Relaxed structures from a DFT study of SiCl adsorbed on Co/Si-terminated CoSi(100) precovered with 10.2 O per nm²

They can include metastable forms and reference structures, such as a clean host or a free molecule. Learned potentials proposed many of the starting structures, and made any amorphous part.

A slab (ClCo48O12Si49), relaxed in rev-vdW-DF2 with the first 48 atoms held:
110
Lattice="12.4992 0 0 -3.1248 9.3744 0 0 0 25" pbc="T T F"
Co 0 2.219 6
Co 6.25 2.219 6
Co 3.125 5.344 6
Co 9.374 5.344 6
Co 0 8.469 6
Co 6.25 8.469 6
Si 0.983 0 6.055
Si 7.232 0 6.055
Si 4.107 3.125 6.055
Si 10.357 3.125 6.055
Si 0.983 6.25 6.055
Si 7.232 6.25 6.055
Si 4.687 0.58 6.874
Si 10.937 0.58 6.874
Co 2.468 1.562 6.929
Co 8.718 1.562 6.929
Si 1.562 3.704 6.874
Si 7.812 3.704 6.874
Co -0.657 4.687 6.929
Co 5.593 4.687 6.929
Si -1.562 6.829 6.874
Si 4.687 6.829 6.874
Co 2.468 7.812 6.929
Co 8.718 7.812 6.929
Co 4.687 2.468 8.21
Co 10.937 2.468 8.21
Co 1.562 5.593 8.21
Co 7.812 5.593 8.21
Co -1.562 8.718 8.21
Co 4.687 8.718 8.21
Si 0.58 1.562 8.264
Si 6.829 1.562 8.264
Si 3.704 4.687 8.264
Si 9.954 4.687 8.264
Si 0.58 7.812 8.264
Si 6.829 7.812 8.264
Co 5.344 0 9.139
Co 11.594 0 9.139
Si 3.125 0.983 9.084
Si 9.374 0.983 9.084
Co 2.219 3.125 9.139
Co 8.469 3.125 9.139
Si 0 4.107 9.084
Si 6.25 4.107 9.084
Co -0.906 6.25 9.139
Co 5.344 6.25 9.139
Si 3.125 7.232 9.084
Si 9.374 7.232 9.084
Co 6.202 8.429 10.293
Co 0.01 2.233 10.426
Co 6.252 2.258 10.404
Co 3.18 5.38 10.422
Co 9.311 5.359 10.391
Si 0.956 6.304 10.442
Co 0.033 8.529 10.433
Si 7.227 0.006 10.535
Si 4.096 3.139 10.539
Si 10.363 3.201 10.495
Si -2.162 9.305 10.493
Si 7.167 6.214 10.633
Co 8.734 1.54 11.226
Si 4.721 6.881 11.23
Si 10.823 0.467 11.258
Si 4.673 0.652 11.325
Co 2.419 1.558 11.33
Co -0.558 4.676 11.311
Co 2.474 7.88 11.325
Si 1.587 3.723 11.351
Si 7.925 3.652 11.378
Co 8.647 7.766 11.402
Co 5.681 4.531 11.533
Si -1.803 6.628 11.663
Co 10.924 2.369 12.475
Co 1.722 5.712 12.466
Co 6.609 0.623 12.618
Co -1.531 8.705 12.602
Co 4.502 2.456 12.7
Co 5.831 8.733 12.665
Si 0.609 1.576 12.767
Co 9.972 4.653 12.785
Si 3.82 4.926 12.825
Co 7.824 5.484 12.764
Si 0.662 7.82 12.842
Co 5.44 6.41 13.235
Si 3.725 7.85 13.279
Co 11.443 0.201 13.382
Si 8.871 1.389 13.467
Si 6.319 3.278 13.644
Co 2.393 3.423 13.567
Co -0.537 6.001 13.569
Si 7.395 7.508 13.929
Si -0.7 3.745 14.035
O 7.445 2.028 14.072
O 10.317 1.656 14.235
O 0.661 2.674 14.191
O 1.093 8.786 14.188
Si 2.856 0.368 14.259
O 3.401 1.934 14.253
Si 1.395 5.341 14.545
Si -2.18 8.132 14.658
O 8.658 8.265 14.887
Si 9.956 5.087 15.015
Si 7.28 5.234 14.991
O 6.198 4.008 15.153
O -1.804 6.601 15.244
O 6.582 6.718 15.261
O 11.094 3.975 15.546
O -1.271 9.253 15.517
O 8.603 5.011 15.952
Cl 2.002 5.864 16.425

A slab (ClCo48O12Si49, net moment 4.6 μB), relaxed in rev-vdW-DF2 with the first 48 atoms held:
110
Lattice="12.4992 0 0 -3.1248 9.3744 0 0 0 25" pbc="T T F"
Co 0 2.219 6
Co 6.25 2.219 6
Co 3.125 5.344 6
Co 9.374 5.344 6
Co 0 8.469 6
Co 6.25 8.469 6
Si 0.983 0 6.055
Si 7.232 0 6.055
Si 4.107 3.125 6.055
Si 10.357 3.125 6.055
Si 0.983 6.25 6.055
Si 7.232 6.25 6.055
Si 4.687 0.58 6.874
Si 10.937 0.58 6.874
Co 2.468 1.562 6.929
Co 8.718 1.562 6.929
Si 1.562 3.704 6.874
Si 7.812 3.704 6.874
Co -0.657 4.687 6.929
Co 5.593 4.687 6.929
Si -1.562 6.829 6.874
Si 4.687 6.829 6.874
Co 2.468 7.812 6.929
Co 8.718 7.812 6.929
Co 4.687 2.468 8.21
Co 10.937 2.468 8.21
Co 1.562 5.593 8.21
Co 7.812 5.593 8.21
Co -1.562 8.718 8.21
Co 4.687 8.718 8.21
Si 0.58 1.562 8.264
Si 6.829 1.562 8.264
Si 3.704 4.687 8.264
Si 9.954 4.687 8.264
Si 0.58 7.812 8.264
Si 6.829 7.812 8.264
Co 5.344 0 9.139
Co 11.594 0 9.139
Si 3.125 0.983 9.084
Si 9.374 0.983 9.084
Co 2.219 3.125 9.139
Co 8.469 3.125 9.139
Si 0 4.107 9.084
Si 6.25 4.107 9.084
Co -0.906 6.25 9.139
Co 5.344 6.25 9.139
Si 3.125 7.232 9.084
Si 9.374 7.232 9.084
Co 6.205 8.433 10.297
Co 0.015 2.238 10.428
Co 6.254 2.257 10.408
Co 3.179 5.383 10.421
Co 9.317 5.356 10.389
Si 0.958 6.299 10.444
Co 0.032 8.527 10.433
Si 7.223 0.001 10.541
Si 4.097 3.141 10.532
Si 10.36 3.197 10.491
Si -2.163 9.313 10.497
Si 7.181 6.219 10.626
Co 8.726 1.533 11.231
Si 4.731 6.882 11.227
Si 10.825 0.464 11.264
Si 4.671 0.665 11.319
Co 2.426 1.564 11.332
Co -0.555 4.662 11.316
Co 2.469 7.885 11.319
Si 7.922 3.645 11.369
Si 1.595 3.728 11.36
Co 8.658 7.761 11.413
Co 5.664 4.566 11.485
Si -1.759 6.65 11.614
Co 10.928 2.379 12.47
Co 1.734 5.73 12.475
Co 6.596 0.639 12.641
Co -1.518 8.712 12.605
Co 4.526 2.49 12.694
Co 5.826 8.728 12.67
Si 0.612 1.583 12.771
Co 9.963 4.696 12.79
Si 3.829 4.919 12.816
Co 7.784 5.435 12.777
Si 0.67 7.835 12.841
Co 5.443 6.408 13.251
Si 3.709 7.821 13.259
Co 11.447 0.208 13.387
Si 8.866 1.405 13.468
Co 2.398 3.436 13.576
Co -0.534 6.017 13.569
Si 6.355 3.328 13.65
Si 7.419 7.506 13.915
Si -0.694 3.75 14.031
O 7.46 2.06 14.096
O 10.319 1.663 14.228
O 3.416 1.95 14.25
O 0.665 2.677 14.198
O 1.114 8.805 14.181
Si 2.872 0.384 14.257
Si 1.394 5.345 14.549
Si -2.162 8.14 14.66
O 8.674 8.265 14.886
Si 9.961 5.101 15.029
Si 7.282 5.242 15.019
O 6.19 4.025 15.18
O -1.79 6.61 15.254
O 6.592 6.735 15.255
O 11.094 3.978 15.541
O -1.252 9.264 15.515
O 8.611 5.032 15.974
Cl 1.984 5.844 16.441
